DFT results

Within r²SCAN + SOC, conduction electrons in PtAs2 (Pa-3, no. 205) (remark: The undoped crystal's own electrons and holes change the coefficient by 10 μV/K or more up to 10¹⁸ per cm³ at 600 K and up to 10¹⁹ at 900 K, and the second set's often at heavier doping and lower temperature too. Those values hang on the gap, and on giving electrons and holes the same relaxation time. r2SCAN usually makes a gap too narrow. HSE06 gives these bands a gap of 0.64 eV) is found to have a thermopower S with 1e+18 carriers/cm³ at 600 K of -178 uV/K, a thermopower S with 1e+19 carriers/cm³ at 600 K of -265 uV/K, a thermopower S with 1e+20 carriers/cm³ at 600 K of -125 uV/K and a thermopower S with 1e+21 carriers/cm³ at 600 K of -73 uV/K.

Conduction electrons in galena (PbS) (Fm-3m, no. 225) was studied in r²SCAN + SOC (remark: The undoped crystal's own electrons and holes change the coefficient by 10 μV/K or more up to 10¹⁸ per cm³ at 300 K, up to 10¹⁹ at 600 K and up to 10¹⁹ at 900 K, and the second set's often at heavier doping and lower temperature too. Those values hang on the gap, and on giving electrons and holes the same relaxation time. r2SCAN usually makes a gap too narrow. HSE06 gives these bands a gap of 0.29 eV), where its thermopower S with 1e+18 carriers/cm³ at 900 K equals -11 uV/K, its thermopower S with 1e+19 carriers/cm³ at 900 K equals -113 uV/K and its thermopower S with 1e+20 carriers/cm³ at 900 K equals -154 uV/K.

Within r²SCAN, Ge2O3F2 (P-1, no. 2) (600 K) is found to have a frequency at 50% cumulative lattice thermal conductivity of 93 cm-1 and a frequency at 90% cumulative lattice thermal conductivity of 281 cm-1.

MgCaBaP2 (Cmc21, no. 36) (300 K) was studied in r²SCAN+rVV10, where its upper cut-off frequency enclosing 50% of the integrated spectral thermal conductivity κ(ω) for 100 nm grains equals 64 cm-1 and its upper cut-off frequency enclosing 90% of the integrated spectral thermal conductivity κ(ω) for 100 nm grains equals 221 cm-1.